Crystal	System	Theory	Remark	Harmonic vibrational frequency [cm^-1]
pristine Ir(111)	band of the antisymmetric Mo-O stretch of O bonded to Ir and Mo (one mode per cell) at the reacting site before the step MoO2Cl* → MoO2* + Cl* (earlier: MoO2Cl2 dissociates at its bond to Cl), cell area 1.0 nm²	r2SCAN+rVV10	such values missed their lab check in r2SCAN+rVV10	783